Relaxed structures from a DFT study of these cases:
- tricarbonyl(trimethylenemethane)ruthenium adsorbed on a full inhibitor layer of (dimethylamino)trimethylsilane (bound by SiMe3(NMe2) → SiC4H12N* + CH3*; 1.1 per nm²) on bare WC(0001), ending in W
- the reaction Ru(tmm)(CO)3 → Ru(tmm)(CO)2* + CO* (Ru(tmm)(CO)3 = tricarbonyl(trimethylenemethane)ruthenium) at a full inhibitor layer of (dimethylamino)trimethylsilane (bound by SiMe3(NMe2) → SiC4H12N* + CH3*; 1.1 per nm²) on bare WC(0001), ending in W

They can include metastable forms and reference structures, such as a clean host or a free molecule. Learned potentials proposed many of the starting structures, and made any amorphous part.

A slab (C48H21NO3RuSiW48), relaxed in r2SCAN+rVV10 with the first 36 atoms held:
123
Lattice="10.0706 0 0 -5.0353 8.7213 0 0 0 27.5" pbc="T T F"
W 0 0 6
W 5.035 0 6
W 2.518 1.454 6
W 7.553 1.454 6
W 0 2.907 6
W 5.035 2.907 6
W -2.518 4.361 6
W 2.518 4.361 6
W 0 5.814 6
W 5.035 5.814 6
W -2.518 7.268 6
W 2.518 7.268 6
C 1.679 0 7.416
C 6.714 0 7.416
C -0.839 1.454 7.416
C 4.196 1.454 7.416
C 1.679 2.907 7.416
C 6.714 2.907 7.416
C -0.839 4.361 7.416
C 4.196 4.361 7.416
C -3.357 5.814 7.416
C 1.679 5.814 7.416
C -0.839 7.268 7.416
C 4.196 7.268 7.416
W 0 0 8.833
W 5.035 0 8.833
W 2.518 1.454 8.833
W 7.553 1.454 8.833
W 0 2.907 8.833
W 5.035 2.907 8.833
W -2.518 4.361 8.833
W 2.518 4.361 8.833
W 0 5.814 8.833
W 5.035 5.814 8.833
W -2.518 7.268 8.833
W 2.518 7.268 8.833
C 1.679 0.004 10.253
C 6.714 0.005 10.257
C 4.2 1.459 10.264
C 9.229 1.455 10.254
C 1.677 2.911 10.263
C 6.707 2.909 10.268
C -0.842 4.36 10.259
C 4.197 4.357 10.269
C 1.682 5.808 10.258
C 6.712 5.808 10.261
C -0.839 7.269 10.251
C 4.197 7.262 10.254
W 5.037 0.004 11.663
W 10.066 0.001 11.654
W 2.517 1.457 11.664
W 7.55 1.462 11.67
W -0.003 2.911 11.67
W 5.038 2.912 11.697
W 2.523 4.36 11.68
W 7.551 4.361 11.678
W 0 5.815 11.656
W 5.04 5.807 11.678
W -2.52 7.266 11.65
W 2.522 7.261 11.657
C 1.673 0.005 13.079
C 6.716 0.012 13.096
C 4.191 1.443 13.116
C 9.228 1.441 13.088
C 1.66 2.909 13.118
C -0.85 4.374 13.107
C 1.674 5.812 13.111
C 6.702 5.802 13.126
C -0.835 7.268 13.067
C 4.22 7.25 13.084
C 6.707 2.925 13.162
C 4.217 4.385 13.156
W -2.497 7.261 14.404
W 2.576 7.28 14.419
W 5.029 8.708 14.424
W 2.501 1.442 14.492
W 7.581 1.435 14.462
W -0.074 2.872 14.507
W 5.01 2.911 14.538
W -2.495 4.385 14.518
W 2.477 4.361 14.498
W -0.029 5.874 14.469
W 0.003 8.705 14.47
W 5.018 5.844 14.552
C -3.284 8.675 15.989
C 3.967 1.16 16.15
C 1.135 4.829 16.068
C 1.837 8.648 16.077
H -2.784 7.69 16.307
H 4.384 0.128 16.378
H -1.504 4.567 16.354
H 2.497 7.768 16.389
C -0.301 2.233 16.538
H -4.288 8.615 16.478
H 7.418 0.781 16.554
O 0.399 5.756 16.557
C 2.553 1.037 16.712
H 4.537 1.903 16.715
Si 5.91 4.19 16.7
H 0.983 8.479 16.742
Ru 1.583 3.009 16.805
C -2.334 4.484 17.095
N 5.081 5.774 17.068
H 3.247 4.749 17.207
O -0.902 1.678 17.423
H 3.151 6.461 17.618
H -2.028 3.632 17.699
H -2.21 5.396 17.673
C 3.771 5.564 17.694
H -3.299 6.915 17.734
C 5.757 6.671 18.018
C 2.244 1.377 18.061
H 5.181 7.596 18.124
H 6.054 2.208 18.242
C 5.525 3.164 18.263
H 4.465 2.991 18.438
H 1.408 0.874 18.534
C 1.12 3.79 18.472
H 3.058 1.623 18.731
H 3.88 5.317 18.757
H 5.802 6.2 19.008
H 5.92 3.73 19.113
O 0.799 4.229 19.483

A slab (C48H21NO3RuSiW48), relaxed in r2SCAN+rVV10 with the first 36 atoms held:
123
Lattice="10.0706 0 0 -5.0353 8.7213 0 0 0 27.5" pbc="T T F"
W 0 0 6
W 5.035 0 6
W 2.518 1.454 6
W 7.553 1.454 6
W 0 2.907 6
W 5.035 2.907 6
W -2.518 4.361 6
W 2.518 4.361 6
W 0 5.814 6
W 5.035 5.814 6
W -2.518 7.268 6
W 2.518 7.268 6
C 1.679 0 7.416
C 6.714 0 7.416
C -0.839 1.454 7.416
C 4.196 1.454 7.416
C 1.679 2.907 7.416
C 6.714 2.907 7.416
C -0.839 4.361 7.416
C 4.196 4.361 7.416
C -3.357 5.814 7.416
C 1.679 5.814 7.416
C -0.839 7.268 7.416
C 4.196 7.268 7.416
W 0 0 8.833
W 5.035 0 8.833
W 2.518 1.454 8.833
W 7.553 1.454 8.833
W 0 2.907 8.833
W 5.035 2.907 8.833
W -2.518 4.361 8.833
W 2.518 4.361 8.833
W 0 5.814 8.833
W 5.035 5.814 8.833
W -2.518 7.268 8.833
W 2.518 7.268 8.833
C -0.844 4.363 10.25
C -0.839 7.272 10.248
C 1.677 0.003 10.251
C 6.716 0.003 10.256
C 4.2 1.458 10.261
C 9.227 1.454 10.26
C 1.679 2.912 10.255
C 6.708 2.905 10.263
C 4.198 4.356 10.267
C 1.684 5.807 10.255
C 6.711 5.81 10.258
C 4.199 7.263 10.252
W -0.001 5.818 11.647
W -2.519 7.269 11.649
W 5.042 0.002 11.663
W 2.519 1.458 11.667
W 7.545 1.458 11.685
W -0.005 2.916 11.665
W 5.042 2.91 11.695
W 2.525 4.357 11.676
W 7.549 4.366 11.674
W 5.037 5.809 11.679
W 2.522 7.254 11.662
W 5.033 8.72 11.667
C 1.68 0.009 13.072
C 4.194 1.441 13.107
C 9.223 1.448 13.109
C 1.671 2.919 13.109
C -0.862 4.41 13.07
C 1.675 5.8 13.107
C 6.703 5.808 13.126
C 4.205 7.242 13.084
C -0.829 7.268 13.062
C 1.689 8.711 13.095
C 6.721 2.925 13.152
C 4.217 4.379 13.159
W -0.049 2.947 14.45
W 2.565 7.243 14.419
W -2.481 7.265 14.402
W 2.507 1.437 14.482
W 5.024 2.9 14.522
W 2.478 4.35 14.522
W -2.499 4.393 14.498
W -0.013 5.864 14.461
W -5.025 8.706 14.455
W 0.014 8.695 14.469
W 7.558 1.444 14.55
W 5.017 5.84 14.552
C -0.799 1.492 15.789
C -3.206 8.668 16.013
C 3.986 1.248 16.106
C 0.958 4.65 16.083
C 1.733 8.532 16.105
H -1.501 4.58 16.329
H -2.645 7.713 16.321
H 4.468 0.286 16.42
H 2.484 7.726 16.394
O 0.342 5.692 16.545
H -4.194 8.571 16.503
H 7.257 0.719 16.557
H 4.514 2.07 16.61
C 2.581 1.082 16.708
Si 5.919 4.136 16.682
Ru 1.299 2.892 16.785
H 0.924 8.285 16.799
O -0.429 1.502 17.042
N 5.123 5.735 17.038
C -2.3 4.297 17.053
H 3.176 4.892 17.153
H 8.104 3.333 17.443
C 3.801 5.608 17.677
H 3.303 6.58 17.685
H -3.171 6.741 17.666
H -2.159 5.062 17.817
C 5.874 6.584 17.977
C 2.284 1.408 18.06
H 5.372 7.549 18.089
H 5.963 2.142 18.231
C 5.514 3.137 18.255
H 4.446 3.049 18.44
C 0.883 3.712 18.438
H 1.512 0.837 18.564
H 3.076 1.772 18.699
H 3.904 5.282 18.72
H 5.897 6.112 18.967
H 5.961 3.678 19.097
O 0.66 4.23 19.439
